Sc$_3$Pd$_2$AuIn$_3$ (space group P-62m) was studied in DFT (r2SCAN), where its bulk modulus equals 105 GPa.
Ag6NbF12 (space group R-3) was studied in DFT (r2SCAN), where its bulk modulus equals 44 GPa.
RhAl$_5$ (space group I4/mcm) was studied in DFT (r2SCAN), where its bulk modulus equals 111 GPa.
HfIrAl$_5$ (space group P4/mmm) was studied in DFT (r2SCAN), where its bulk modulus equals 130 GPa.
Within DFT (r2SCAN), Cu$_2$GaSe$_3$ (space group Imm2) is found to have a bulk modulus of 71 GPa.
Within DFT (r2SCAN), MgRh$_5$In$_4$ (space group P4/mmm) is found to have a bulk modulus of 161 GPa.
Within DFT (r2SCAN), ZrPtCu (space group I4mm) is found to have a bulk modulus of 169 GPa.
Within DFT (r2SCAN), Hf3Au2Al (space group Fd-3m) is found to have a bulk modulus of 143 GPa.
Within DFT (r2SCAN), Ti8ON4 (space group P-4m2) is found to have a bulk modulus of 213 GPa.
Nb3Ir (space group Pm-3n) was studied in DFT (r2SCAN), where its bulk modulus equals 234 GPa.
Within DFT (r2SCAN), YMgAg$_2$ (space group Fm-3m) is found to have a bulk modulus of 71 GPa.
Within r2SCAN+rVV10, C$_{12}$H$_8$N$_4$O$_{14}$Pr$_2$ (space group C2/c) is found to have a bulk modulus of 27 GPa.
Within DFT (r2SCAN), ZrSiP$_2$ (space group Pm) is found to have a bulk modulus of 120 GPa.
Within r2SCAN+rVV10, C$_3$H$_4$KN$_7$O (space group P2$_1$) is found to have a bulk modulus of 24 GPa.
Within r2SCAN+rVV10, Y$_6$Bi$_2$As$_3$Te (space group C2/m) is found to have a bulk modulus of 73 GPa.
Within DFT (r2SCAN), Sr$_3$Mg$_2$Cu$_2$As$_4$ (space group P-3m1) is found to have a bulk modulus of 58 GPa.